DFT results

When sodium cuprate(III) (NaCuO₂) in C2/m is calculated with DFT-r2SCAN, the hull distance is 0.0 meV atom⁻¹, the cohesion energy is 3.82 eV per atom and the crystal density is 4.32 g/cm3. When Sr2MnGe2O7 in P-421m is calculated with r2SCAN+U, the hull distance is 0.0 meV atom⁻¹ and the crystal density is 4.42 g/cm3.